DFT results

MnIrO4 [I41md] by r2SCAN+rVV10 → volume per atom 9.9 Å3/atom
Bi2SeS2 [Pnma, No. 62] by r2SCAN with independent particles and HSE06's gap → variation of the optical absorption onset with polarisation 0.28 eV, independent-particle electronic dielectric constant 10.89, photovoltaic efficiency limit for an absorber thickness of 500 nm 18.9 %, α(589 nm) 1.08 per μm